Simulation summary

With DD-RSH-CAM, we obtain for Ir_Zr in monoclinic ZrO2 (P21/c) a nearest-neighbor Ir-O distance (charge state 0) of 1.93 Å, a distance of the Ir atom from the lattice site, charge 0 of 0.26 Å, a nearest-neighbor Ir-O distance (charge state -1) of 1.99 Å, a distance of the Ir atom from the lattice site, charge -1 of 0.32 Å, a nearest-neighbor Ir-O distance (charge state -3) of 1.99 Å and a distance of the Ir atom from the lattice site, charge -3 of 0.95 Å.

Calculations on dmbd adsorbed on Ru(0001) (dmbd: 2,3-dimethylbutadiene) with detailed balance with unit sticking on r2SCAN+rVV10//rev-vdW-DF2 (remark: the same calculation in rev-vdW-DF2 missed its lab check on binding energies) yield a log10 k_des (s⁻¹) at 200 °C of -13.4, a log10 k_des (s⁻¹) at 300 °C of -7.8 and a log10 k_des (s⁻¹) at 400 °C of -3.9.

With r2SCAN-D4//PBE0-D3(BJ), we obtain for the gas-phase reaction B(NMe2)2(OH) → B(NMe2)(OH) + NMe2 (remark: not checked against measurements) a bond dissociation enthalpy, ΔH_298 of 418.7 kJ/mol.

Calculations on the complex formed by HfCl4 and Si(O)(OSiH3)2 before they react in the gas phase to yield Hf(OSiCl(OSiH3)2)Cl3 (singlet; second reactant: a molecular model of a silanone, which is an Si=O; surface modeled: silica) with ωB97X-D3(BJ) yield a ΔS(298 K, 1 bar) relative to separated reactants of -202.1 J/(mol K), an internuclear distance R(Hf–H) of the additional bond between the two reactant fragments of 2.24 Å, a Mayer bond order of the additional Hf–H bond between the two reactants of 0.19, an internuclear distance R(Hf–O) of the additional bond between the two reactant fragments of 2.15 Å, a Mayer bond order of the additional Hf–O bond between the two reactants of 0.49 and a Hirshfeld fragment charge (first reactant) of 0.09 e.

Calculations on gaseous SiMe(NHMe) (name: methyl(methylamido)silicon) with ωB97M-V//ωB97X-D3(BJ) (remark: not checked against measurements) yield an ionization energy without geometry relaxation of 8.22 eV and an adiabatic ionization energy (AIE) of 7.78 eV.

With DFT (r2SCAN), we obtain for Mg at the Σ3 (112)[1-10] symmetric tilt grain boundary of bcc Mo (one solute per 0.73 nm² of boundary area) (remark: this method missed its lab check) a minimum segregation energy over all sites, relative to a substitutional site in bulk Mo (negative if bound) of -0.02 eV.

With r2SCAN+rVV10, we obtain for Rh cluster with 2 atoms on Cu(111) (most stable flat-lying geometry) a shortest Rh-Rh internuclear distance in the cluster of 2.38 Å, a min. distance to a surface copper atom of 2.43 Å, a cluster charge by Bader (QTAIM) partitioning of -0.23 e, a total Hirshfeld spin moment of the cluster of 2.6 Bohr magnetons and an adhesion energy relative to the free cluster frozen in its supported geometry (positive = bound) of 5.73 eV.

Calculations on gaseous TaCl4(NMe3) (name: tetrachloro(trimethylamine)tantalum) with ωB97M-V//ωB97X-D3(BJ) (remark: not checked against measurements) yield an adiabatic electron affinity (AEA) of 1.60 eV.

Calculations on the surface reaction cyclo[CH(SiCl3)CHCHCHCH]* → cyclo[CH(SiCl2)CHCHCHCH]* + Cl* over the Si-terminated (111) plane of NiSi2 with rev-vdW-DF2 (remark: not checked against measurements) yield a ΔEr (each adsorbed species calculated separately) of -0.70 eV.

Calculations on the reaction O-[C3H9Si]* + MoCl5 → O-MoCl4* + [C3H9Si]Cl at a full inhibitor layer of (dimethylamino)trimethylsilane (bound by SiMe3(NMe2) + H* → SiC3H9* + C2H7N; 0.7 per nm²) on methylated amorphous SiO2 (a model of SiOCH), with 2.8 Si-CH3 and 1.4 OH per nm² (1.45 nm² cell, gas at 10 Pa) with transition-state theory on HSE06-D3(BJ)//r2SCAN+rVV10 (remark: not checked against measurements; one patch of a glass that a learned potential made; the slab may have a lower form; with estimated vibrations) yield an Arrhenius activation energy for reaction from the adsorbed state (400 °C) of 2.02 eV, a common logarithm of the forward reaction rate coefficient (per second, from the adsorbed state) at 400 °C of -3.3, a log10 of the back-reaction rate constant in s⁻¹ at 400 °C of -3.3 and a log10 of the probability of reaction per gas-surface collision at 400 °C of -15.3.

With r2SCAN on r2SCAN+rVV10 geometries, we obtain for the adsorbed product of the step O-H* + O-SiH3* → (O)2SiH2* + H2 (earlier: SiH3(NiPr2) binds at O-H and loses NiPr2 as HNiPr2) on amorphous InGaZnO4 with 6.9 OH groups/nm² (adsorption density 0.86 nm⁻²) (remark: one small patch, and a learned potential made the glass; the surface is metastable, as it has a lower form; the product may have lower forms) an adsorption-induced vacuum level shift ΔE_vac (relative to the surface without adsorbate) of 0.15 eV.

With hybrid DFT (HSE06), we obtain for an O vacancy in amorphous Ga-Zn oxide (Ga:Zn = 1:2) (mean over 9 sites with 1 Ga + 3 Zn around the O site) (remark: a learned potential made the glass; not checked against measurements; the RPA puts such levels lower in energy) a trap depth Ec − Et (2+/0) of 0.35 eV, a +2/0 defect level depth below the conduction band edge (positive = below EC), after any hop to a lower-energy site in each charge state of 0.26 eV and a +2/0 charge transition level below the conduction-band edge, without any site change between charge states of 0.38 eV.

With scalar-relativistic r2SCAN, we obtain for the isolated neutral Cr–Zn diatomic system (unrestricted formalism, lowest electronic state obtained) a number of excess majority-spin electrons at a distance of 0.7 Å of 2, a number of excess majority-spin electrons at a distance of 0.8 Å of 2, a number of excess majority-spin electrons at a distance of 0.9 Å of 2, a number of excess majority-spin electrons at a distance of 1 Å of 2, a number of excess majority-spin electrons at a distance of 1.1 Å of 2 and a number of excess majority-spin electrons at a distance of 1.4 Å of 6.

Calculations on Ge incorporated at one Si lattice site lying 2.1 Å under the mixed Ru/Si termination of CsCl-type RuSi(110) with rev-vdW-DF2 (remark: this method missed its lab check on pure metals) yield a formation energy of substitutional Ge on the Si site (referenced to the elemental solids) of 0.99 eV and an E_segr from a like site at 4.2 Å depth to this site (negative if exothermic) of 0.08 eV.

Calculations on single Hf atom on freestanding GaS monolayer with one S vacancy in the top S layer with RPBE on r2SCAN+rVV10 geometries (remark: not checked against measurements; assumes that the spin changes freely; leaving the opening costs more) yield a ΔE‡ for passage through the sheet from the most stable site of 3.26 eV.

With r2SCAN-D4//ωB97X-D3(BJ), we obtain for gaseous MnBr(CO)4 (name: bromotetracarbonylmanganese) (remark: not checked against measurements; the double hybrid and the other functionals disagree) an ionization energy without geometry relaxation of 8.87 eV.

With HSE06 (partly with r2SCAN force constants) + T-matrix and Boltzmann transport, we obtain for C_Hf in baddeleyite-type HfO2 (neutral, off-site C, vacancy–interstitial-like, defect concentration 1×10²⁰ cm⁻³, directionally averaged) (remark: the same calculation in r2SCAN missed its lab check; the host's anharmonic force constants fit less well than usual) a relative lowering of the 300 K lattice thermal conductivity of 28 % and a 300 K thermal resistivity rise due to defects of 30 m K/kW.

Calculations on the aqueous cleavage of the Ge-S bond of Ge(OH)3-SGeH3 (a cluster model of sulfur-passivated germanium) by OH⁻ (plus 3 explicit H2O, etchant conc. 1 M, proceeding associatively) with ωB97M-V/SMD//B3LYP-D4 (remark: this method missed its lab check) yield an effective activation Gibbs energy at 25 °C (maximum rise above the lowest preceding minimum, reactants included) of 42.4 kJ/mol, a base-10 logarithm of the per-bond Eyring rate in s⁻¹ at 25 °C and an etchant concentration of 1 mol L⁻¹ of 5.4 and a per-bond log_10(k_TST/L mol⁻¹ s⁻¹) at 25 °C in the dilute limit of 7.3.

Calculations on O vacancy in amorphous In–Zn–O with a cation ratio In:Zn of 1:3 (153-atom model no. 3) with r2SCAN + transition-state theory (remark: a learned potential made the glass; not checked against measurements) yield a common logarithm of the defect's diffusion coefficient in cm² s⁻¹, charge state +2, 100 °C of -21.9, a common logarithm of the defect's diffusion coefficient in cm² s⁻¹, charge state +2, 200 °C of -17.5, a common logarithm of the defect's diffusion coefficient in cm² s⁻¹, charge state +2, 300 °C of -14.7 and a common logarithm of the defect's diffusion coefficient in cm² s⁻¹, charge state +2, 400 °C of -12.6.

With harmonic transition-state theory on optB88-vdW//rev-vdW-DF2, we obtain for Co(CO)(NO)(ads) → Co(CO)(ads) + NO(ads) on Co(0001) (remark: the same calculation in rev-vdW-DF2 missed its lab check on barriers; a ligand is bound by another atom than usual) a log10 of the forward rate constant in s⁻¹ at 200 °C of 9.1, a log10 of the forward rate constant in s⁻¹ at 300 °C of 9.8 and a log10 of the forward rate constant in s⁻¹ at 400 °C of 10.4.

Calculations on the reaction of H2O2 with Si(OH)3–OSi(OH)3 (model compound for SiO2) in water that cleaves the Si–O linkage but not the reagent's O–O bond (plus 3 explicit H2O, etchant conc. 1 M, proceeding associatively) with PBE0-D3(BJ)/SMD//B3LYP-D4 (remark: this method missed its lab check) yield a G(reactant complex) − G(separated reactants) at 25 °C of 2.4 kJ/mol, an activation free energy ΔG‡ from the isolated reactants to TS1 at 25 °C (H transfer with formation of the Si-O bond) of 68.7 kJ/mol, a free energy of intermediate 1 (adduct) at 25 °C with respect to the separated reactants of 64.0 kJ/mol, a G(TS2) − G(separated reactants) for H transfer at 25 °C of 71.4 kJ/mol, a Gibbs energy ΔG of the 2nd intermediate (addition complex) relative to the infinitely separated reactants at 25 °C of 74.9 kJ/mol and a relative Gibbs energy of TS3 (Si-O scission, 25 °C, separated reactants = 0) of 76.8 kJ/mol.

With DFT (r2SCAN), we obtain for an In atom (bonded to 6 O at 2.05 to 2.32 Å) in amorphous In-Ga-Zn oxide (In:Ga:Zn = 2:1:1) (defect-free, quenched sample 4) (remark: such values missed their lab check, which had only other elements; a learned potential made the glass) a ¹¹⁵In C_Q of 202 MHz and a quadrupolar asymmetry of 0.67.

With RPBE//r2SCAN+rVV10, we obtain for the reaction CH3* + H* → CH4(g) (recombinative desorption) at neighbouring atoms of two dimers in one row (Si-CH3 and Si-H) on otherwise H-covered Si(001)-2×1 (2.36 nm² cell) (remark: not checked against measurements; a state with two lone dangling bonds may have a lower, spin-polarized form) a reaction energy to the separated products of 1.70 eV, a surface reaction energy excluding product desorption of 1.77 eV and an energy cost of desorbing the gaseous product from the surface of -0.07 eV.

With rev-vdW-DF2, we obtain for the elementary step HCOOH* + * → HCOO* + H* on Ir(111) (remark: this method missed its lab check) a forward barrier Ea,fwd, referenced to the adsorbed reactant of 0.39 eV and an apparent activation barrier, referenced to the gas-phase reactant of -0.35 eV.

Calculations on the oxygen vacancy complexed with NH in the vicinity of the SiO2/InGaZnO4 interface (both amorphous, model 2) (z = 2.3 Å into amorphous InGaZnO4, with z = 0 at interface 1) with hybrid DFT (HSE06) (remark: one site in one model; shallow levels aren't counted; the passivant doesn't stay bonded at the defect; includes a wider rearrangement of the stack) yield a stable charge state at the a-InGaZnO4 VBM of 4 e and a charge state of lowest formation energy at the conduction band minimum of amorphous InGaZnO4 of 0.00 e.

With ωB97M-V//r2SCAN+rVV10, we obtain for the reaction ZnCl* + F* + SiCl4(g) → ZnCl2* + SiFCl3(g) at the added Zn atom (originally bonded to 5 F) on ZnF2(110) with one added ZnF2 unit (1.65 nm² cell) (remark: not checked against measurements) a ΔE_rxn for the ligand-uptake step of -0.86 eV.

Calculations on 1H-WS2 monolayer, free-standing, with one top-side S point vacancy and one Sb atom with HSE06+rVV10 on r2SCAN+rVV10 geometries (remark: not checked against measurements) yield a ΔE‡ for downward passage through the sheet, relative to the landing site on the upper face of 7.93 eV and a permeation barrier through the sheet from the lower side, relative to the adsorption site where the atom lands of 4.78 eV.

With PBEsol (partly with r2SCAN force constants) + T-matrix and Boltzmann transport, we obtain for In on Si's site in β-Si3N4 (P63/m) (charge -1, no free-carrier scattering, 1e20 defects/cm³) (remark: the same calculation in r2SCAN missed its lab check on dopants that give free carriers; the defect's scattering is probably a little low; this method makes the pure crystal's conductivity far too high) an average inverse relaxation time for phonon-defect scattering at 2 THz of 7.6 ns⁻¹, an average inverse relaxation time for phonon-defect scattering at 3 THz of 230 ns⁻¹, an average inverse relaxation time for phonon-defect scattering at 4 THz of 440 ns⁻¹, an average inverse relaxation time for phonon-defect scattering at 6 THz of 160 ns⁻¹, an average inverse relaxation time for phonon-defect scattering at 8 THz of 170 ns⁻¹ and an average inverse relaxation time for phonon-defect scattering at 12 THz of 130 ns⁻¹.

With ωB97M-V/SMD//B3LYP-D4, we obtain for the solution-phase oxidation by HO2⁻ of the Ge–Si linkage in Ge(SiH3)(OH)2–SiH3 (a cluster mimicking SiGe, with water as solvent) (with 6 extra water molecules treated explicitly, 1 mol L⁻¹ etchant, oxidation via a multistep mechanism) (remark: this method missed its lab check; ωB97M-V's barriers for Ge and SiGe are far above those from measured etch rates) an effective activation Gibbs energy at 25 °C (maximum rise above the lowest preceding minimum, reactants included) of 20.0 kJ/mol, a base-10 logarithm of the per-bond Eyring rate in s⁻¹ at 25 °C and an etchant concentration of 1 mol L⁻¹ of 9.3 and a per-bond log_10(k_TST/L mol⁻¹ s⁻¹) at 25 °C in the dilute limit of 9.3.

Calculations on Al(CH3CH(CH2)CH3)3Cl* + Ir(CO)3* → Al(CH3CH(CH2)CH3)2Cl* + Ir(CH3CH(CH2)CH3)(CO)3* on the Al/Ir-terminated IrAl(110) surface with harmonic transition-state theory on r2SCAN+rVV10//rev-vdW-DF2 (remark: the same calculation in rev-vdW-DF2 missed its lab check on barriers; a bond is so stretched that an adsorbate may be little more than its pieces; the barrier may be far too high, as the path may not begin at the reactant's lowest pose; the path may not begin at the reactant's pose) yield a log10(kf/s⁻¹) at 200 °C, per site at unit coverages of -4.5, a log10(kf/s⁻¹) at 300 °C, per site at unit coverages of -1.7 and a log10(kf/s⁻¹) at 400 °C, per site at unit coverages of 0.3.

With rev-vdW-DF2, we obtain for the elementary step SiBr3Cl* + * → SiBr3* + Cl* on TaSi2(10-12) with Si termination (remark: not checked against measurements) a ΔEr (each adsorbed species calculated separately) of -1.26 eV.

Calculations on the third transition state in the aqueous cleavage of the Si-Ge bond of SiHF2-GeH3 (a cluster model of SiGe) by F⁻ (3 further explicit waters, etchant at 1 mol/L, associative path; at this point: Si-Ge breaks) with B3LYP-D4/C-PCM yield a Si–Ge distance to the leaving group of 3.303 Å and an absolute value of the imaginary frequency of 61 cm⁻¹.